compound, space group, functional, ΔH_f [eV atom⁻¹]
BaSrHf2O6, Pmm2, PBE, -3.43